formula; symmetry; method; result
Bi2SiO5; Cmc21; the study of doping limits (r²SCAN, against HSE06's band edges); "n-type Fermi-level limit below EC 0.70 eV; p-type pinning level E_pin − E_VBM 1.23 eV"
Cu3ErS3; R-3, rhombohedral; the study of doping limits (r²SCAN, against HSE06's band edges); "n-type Fermi-level limit below EC 1.487 eV; p-type pinning level E_pin − E_VBM -0.12 eV"
Sr3AlAs3; Cmce; the study of doping limits (r²SCAN+rVV10, against HSE06's band edges); "n-type Fermi-level limit below EC -0.041 eV; p-type pinning level E_pin − E_VBM 0.00 eV"
Cu4Li2S3; C2/m, monoclinic; the study of doping limits (r²SCAN, against HSE06's band edges); n-type Fermi-level limit below EC 0.86 eV
GaOF; P41212; the study of doping limits (r²SCAN, against HSE06's band edges); "n-type Fermi-level limit below EC 0.33 eV; p-type pinning level E_pin − E_VBM 1.93 eV"
zinc-blende GaP; -; the study of doping limits (r²SCAN, against HSE06's band edges); n-type Fermi-level limit below EC -0.14 eV
Zn3MgTe4; I-42m, tetragonal; the study of doping limits (r²SCAN+rVV10, against HSE06's band edges); "n-type Fermi-level limit below EC 0.45 eV; p-type pinning level E_pin − E_VBM -0.25 eV; larger of the n-type and p-type doping limits 0.45 eV"
beta-ZnP2; P21/c; the study of doping limits (r²SCAN, against HSE06's band edges); "n-type Fermi-level limit below EC -0.46 eV; p-type pinning level E_pin − E_VBM -0.89 eV"
Zn2TeSe; R3m, rhombohedral; the study of doping limits (r²SCAN, against HSE06's band edges); "n-type Fermi-level limit below EC -0.24 eV; p-type pinning level E_pin − E_VBM -0.69 eV"
SnTbO3Cl; C2/m, monoclinic; the study of doping limits (r²SCAN, against HSE06's band edges); "n-type Fermi-level limit below EC 0.50 eV; p-type pinning level E_pin − E_VBM 1.25 eV"
GaInAsP; R3m, rhombohedral; the study of doping limits (r²SCAN+rVV10, against HSE06's band edges); "n-type Fermi-level limit below EC -0.64 eV; p-type pinning level E_pin − E_VBM -0.75 eV; min(n-type doping limit below CBM, p-type doping limit above VBM) -0.75 eV"
spinel Ga2CdO4; Fd-3m, cubic; the study of doping limits (r²SCAN, against HSE06's band edges); "n-type Fermi-level limit below EC -0.56 eV; p-type pinning level E_pin − E_VBM 2.52 eV"